Simulation summary

Ir/Ir(111), single adatom at an A-type step with alternating Ir and W edge atoms
functional: PBEsol
remark: the same calculation in r2SCAN+rVV10 missed its lab check on metal adatoms; the added element's arrangement is assumed
step-foot adsorption energy, E_ads = E(slab+atom) − E(slab) − E(atom): -8.233 eV

a single Mo adatom at a B step (with a triangular microfacet) of Ru(0001)
functional: RPBE
remark: the same calculation in r2SCAN+rVV10 missed its lab check on metal adatoms
step-foot adsorption energy, E_ads = E(slab+atom) − E(slab) − E(atom): -5.111 eV

Rh/Rh(111), single adatom at an A-type step with alternating Rh and Sb edge atoms
functional: RPBE
remark: the same calculation in r2SCAN+rVV10 missed its lab check on metal adatoms; the adatom is metastable, as it's lower once it enters or rearranges the surface; the added element's arrangement is assumed
step-foot adsorption energy, E_ads = E(slab+atom) − E(slab) − E(atom): -4.496 eV

Cu/Cu(111), single adatom at an A-type step with alternating Cu and Sn edge atoms
functional: PBEsol
remark: the same calculation in r2SCAN+rVV10 missed its lab check on metal adatoms; the adatom is metastable, as it's lower once it enters or rearranges the surface; the added element's arrangement is assumed
step-foot adsorption energy, E_ads = E(slab+atom) − E(slab) − E(atom): -3.730 eV